Calculated properties

Compound & Symmetry & System & Theory & Remark & Result \\
\hline
Sn$_2$Be$_2$As$_3$P & C2, monoclinic & - & r2SCAN & - & volume 22 Å³ per atom \\
intermetallic Ta$_7$NbW$_4$ & Immm, orthorhombic & slab: large & RPBE & −2.41 eV on another face & DFT-RPBE adsorption energy E$_{ads}$ of N -2.10 eV \\